Simulation summary

gold tin arsenide AuSn2As3 (space group Cc) by r²SCAN+rVV10 => calculated band gap in the presence of spin-orbit coupling 0.00 eV
tin molybdenum oxide SnMoO2 (space group P2/c) by r²SCAN+U+rVV10 => calculated band gap in the presence of spin-orbit coupling 0.00 eV
tantalum hemicarbide (space group Pbcn) by DFT-r2SCAN => calculated band gap in the presence of spin-orbit coupling 0.00 eV; vs observed: Ta2C (hexagonal L'3 type, P63/mmc): band gap = 0 eV (a metal, no gap)
tantalum monohydride (space group Cccm) by DFT-r2SCAN => calculated band gap in the presence of spin-orbit coupling 0.00 eV
tantalum sulfide Ta3S5 (space group P1) by DFT-r2SCAN => calculated band gap in the presence of spin-orbit coupling 0.00 eV
lead titanium oxide Pb9TiO11 (space group P4) by r²SCAN+rVV10 => calculated band gap in the presence of spin-orbit coupling 1.86 eV
Cu3SbSe4 (space group I-42m) by DFT-r2SCAN => calculated band gap in the presence of spin-orbit coupling 0.00 eV; vs observed: band gap = 0.31 eV (298 K)
InSbSe2 (space group R-3m) by r²SCAN+rVV10 => calculated band gap in the presence of spin-orbit coupling 0.00 eV
monoclinic vanadium ditelluride by r²SCAN+rVV10 => calculated band gap in the presence of spin-orbit coupling 0.00 eV
Ge3As2Te6 (space group R3m) by r²SCAN+rVV10 => calculated band gap in the presence of spin-orbit coupling 0.00 eV
lutetium tritelluride (space group Cmcm) by r²SCAN+rVV10 => calculated band gap in the presence of spin-orbit coupling 0.00 eV
americium oxybromide (space group P4/nmm) by r²SCAN+rVV10 => calculated band gap in the presence of spin-orbit coupling 0.00 eV
KSbO3-type Bi3Ru3O11 by DFT-r2SCAN => calculated band gap in the presence of spin-orbit coupling 0.00 eV
Sb2Se (space group P-3m1) by r²SCAN+rVV10 => calculated band gap in the presence of spin-orbit coupling 0.00 eV
TiW7 intermetallic (space group Im-3m) by DFT-r2SCAN => calculated band gap in the presence of spin-orbit coupling 0.00 eV
Sr4CuZnW2O12 (space group P4/m) by DFT-r2SCAN => calculated band gap in the presence of spin-orbit coupling 0.31 eV
half-Heusler YbPtSb by DFT-r2SCAN => calculated band gap in the presence of spin-orbit coupling 0.00 eV
bismuth indium selenide Bi2In2Se5 (space group P-3m1) by r²SCAN+rVV10 => calculated band gap in the presence of spin-orbit coupling 0.00 eV
bismuth thorium telluride BiThTe (space group P4/nmm) by r²SCAN+rVV10 => calculated band gap in the presence of spin-orbit coupling 0.00 eV